First-principles data

Q: What does PBEsol+SOC give for MnFeNiGa (space group F-43m, #216) (under 2.5 GPa pressure)?
A: The density of states within about 0.2 eV of the Fermi level is 0.628 states/eV per atom, the largest spin moment on one atom is 2.762 μB and the largest orbital moment on one atom, in size is 0.021 μB.

Task: estimate the hybrid DFT (HSE06) result for Nb2Ru4Mo3 (space group P-3m1, #164).
Answer: density of states within about 0.2 eV of the Fermi level 0.662 states/eV per atom

Task: estimate the DFT (LDA) result for D022 VAl3 (space group I4/mmm) (+0.8% uniaxial strain along [100]).
Answer: density of states within about 0.2 eV of the Fermi level 0.250 states/eV per atom, mean Fermi velocity 2.000 10⁵ m/s, energy relative to the unstrained cell 0.554 meV/atom and uniaxial stress, positive in tension 1.583 GPa

Task: estimate the DFT (PBEsol) result for Cu3Au-type Ni3Sn (under uniaxial strain of -0.8% in the [001] direction).
Answer: density of states within about 0.2 eV of the Fermi level 0.685 states/eV per atom, mean Fermi velocity 1.489 10⁵ m/s, energy relative to the unstrained cell 0.424 meV/atom and uniaxial stress, positive in tension -1.403 GPa

Task: estimate the WC result for AlB2-type YB2 (space group P6/mmm, #191).
Answer: density of states within about 0.2 eV of the Fermi level 0.328 states/eV per atom and mean Fermi velocity 5.996 10⁵ m/s

Task: estimate the SCAN result for WTiS2Se2 (space group P-6m2, #187) (in the WNbS2Se2 lattice).
Answer: density of states within about 0.2 eV of the Fermi level 0.144 states/eV per atom

Task: estimate the AM05 result for Ti2HfMoC4 (space group P2/m).
Answer: density of states within about 0.2 eV of the Fermi level 0.373 states/eV per atom

Task: estimate the r2SCAN+D3(BJ) result for TiSnPtSe6 (space group P3m1, #156) ((0001) in-plane biaxial strain of +1.2%).
Answer: density of states within about 0.2 eV of the Fermi level 0.166 states/eV per atom, energy relative to the unstrained cell 3.108 meV/atom and mean in-plane stress, positive in tension 1.737 GPa

Q: What does rVV10 give for MgRuPtAl (space group F-43m, #216)?
A: The density of states within about 0.2 eV of the Fermi level is 0.341 states/eV per atom and the mean Fermi velocity is 7.282 10⁵ m/s.

Task: estimate the DFT (r2SCAN) result for BaPdRhGe2 (space group I-4m2, #119) (in the BaCoRhGe2 lattice).
Answer: density of states within about 0.2 eV of the Fermi level 0.602 states/eV per atom, Drude plasma energy (mean over directions) 3.846 eV, Drude plasma energy (in the basal plane) 3.901 eV, Drude plasma energy (along c) 3.735 eV, resistivity times mean free path, ρλ (mean over directions) 15.81 10⁻¹⁶ Ω m² and resistivity times mean free path, ρλ (in the basal plane) 14.54 10⁻¹⁶ Ω m²

Q: What does MVS give for B19 MoIr (under uniaxial strain of -1% in the [001] direction)?
A: The density of states within about 0.2 eV of the Fermi level is 0.644 states/eV per atom and the mean Fermi velocity is 6.111 10⁵ m/s.

Task: estimate the r2SCAN+D3(BJ)-ATM result for Nb4CN (space group Cmmm) (on the lattice of Hf4CN).
Answer: density of states within about 0.2 eV of the Fermi level 0.727 states/eV per atom

Task: estimate the DFT (PBEsol) result for Y2AgAuTe (space group P-6m2).
Answer: density of states within about 0.2 eV of the Fermi level 1.001 states/eV per atom, shear modulus (Hill average) 10.89 GPa, Young's modulus (Hill average) 31.13 GPa, elastic constant C11 106.0 GPa, elastic constant C12 86.86 GPa and elastic constant C13 51.73 GPa

Task: estimate the LDA (VWN) result for IrCuAl2 (space group Cmme, #67).
Answer: density of states within about 0.2 eV of the Fermi level 0.083 states/eV per atom

Task: estimate the DFT (r2SCAN) result for Mg4RhCu (space group I422, #97).
Answer: density of states within about 0.2 eV of the Fermi level 0.222 states/eV per atom

Q: What does r2SCAN+rVV10 give for TaNb2S2Se4 (space group P3m1, #156) (in the TaPt2S2Se4 lattice)?
A: The density of states within about 0.2 eV of the Fermi level is 0.755 states/eV per atom.